First-principles data

BaAl$_2$O$_4$(0001) [P6$_3$22]/MoSe$_2$(0001) [P6$_3$/mmc] interface, lattice match 2 by r²SCAN+rVV10 with HSE06 band edges -> valence offset (film less substrate) -1.14 eV, conduction offset (film less substrate) 3.10 eV
PtSe$_2$(0001) [P$\bar{3}$m1] on a Ta$_2$O$_5$(110) [C2/c] substrate, lattice match 2 by r²SCAN+rVV10 -> shortest distance across 2.82 Å, interface dipole -0.754 eV
I4/mmm MoSi2(001) on P42/mnm RuO2(110) by r²SCAN+rVV10 -> work of separation 3.60 J/m², shortest distance across 1.62 Å, contact potential -0.851 eV
NaCl(100) [Fm$\bar{3}$m]/BaWO$_4$(001) [I4$_1$/a] interface by r²SCAN+rVV10 with HSE06 band edges -> valence offset (film less substrate) 0.179 eV, conduction offset (film less substrate) 0.649 eV
HfO$_2$(111) [Fm$\bar{3}$m] on a HfS$_2$(0001) [P$\bar{3}$m1] substrate, lattice match 2 by r²SCAN+rVV10 -> work of separation 0.314 J/m², shortest distance across 2.96 Å, interface dipole 0.0248 eV
HfTe$_2$(0001) [P$\bar{3}$m1] on a LaRu$_2$(111) [Fd$\bar{3}$m] substrate by r²SCAN+rVV10 -> work of separation 1.31 J/m², shortest distance across 2.67 Å, contact potential 2.17 eV
R-3 In6WO12(0001) on P3121 AlAsO4(0001) by r²SCAN+rVV10 -> work of separation 1.35 J/m², shortest distance across 1.72 Å, interface dipole -1.38 eV
MnF$_2$(100) [P4$_2$/mnm] on an InSb(110) [F$\bar{4}$3m] substrate by r²SCAN+rVV10 -> work of separation 0.533 J/m², shortest distance across 2.30 Å, interface dipole 0.265 eV
P-4m2 InGaAs2(100) [zincblende (110)] on P3221 SiO2(10-11), fit 2 by r²SCAN+rVV10 with HSE06 band edges -> valence offset (film less substrate) 3.55 eV, conduction offset (film less substrate) -3.76 eV
Fm-3m Ag(100) on I4/mcm W2B(211) by r²SCAN+rVV10 -> work of separation 2.65 J/m², shortest distance across 2.22 Å, contact potential -0.590 eV
In$_2$Se$_5$ (2L) by r²SCAN+rVV10 -> normal stiffness 60.8 GPa/nm, shear stiffness 19.5 GPa/nm, gap between the layers' outermost nuclei 2.59 Å
In$_4$Sn$_3$O$_{12}$(001) [P$\bar{1}$]/Y$_2$SiO$_5$(11$\bar{1}$) [C2/c] interface by r²SCAN+rVV10 with HSE06 band edges -> valence offset (film less substrate) -0.147 eV, conduction offset (film less substrate) -3.93 eV
Si$_{1-x}$Ge$_x$ (x = 0.03125)/Si$_{1-x}$Ge$_x$ (x = 0.625) heterojunction on a (001) Si substrate by HSE06 + SOC -> electron barrier from the first layer into the second 0.219 eV, hole barrier from the first layer into the second -0.623 eV, calculated first layer's gap 1.10 eV, calculated second layer's gap 0.693 eV
BaCu$_2$S$_2$(001) [Pnma]/Te$_2$O$_5$(10$\bar{1}$) [P2$_1$] interface, lattice match 2 by r²SCAN+rVV10 with HSE06 band edges -> valence offset (film less substrate) 2.72 eV, conduction offset (film less substrate) 1.41 eV
InP(111)B [F$\bar{4}$3m] on a Sb$_2$TeSe$_2$(0001) [R3m] substrate by r²SCAN+rVV10 -> work of separation 0.426 J/m², shortest distance across 3.19 Å
LiCl(100) [Fm$\bar{3}$m] on a TeO$_3$(01$\bar{1}$2) [R$\bar{3}$c] substrate by r²SCAN+rVV10 -> work of separation 0.450 J/m², shortest distance across 1.92 Å, interface dipole -0.786 eV